CdCl$_{6}$CsTl(11$\bar{2}$0) surface (space group P312, no. 149), 13.6 Å thin film; HSE06; theoretical smallest direct gap 3.413 eV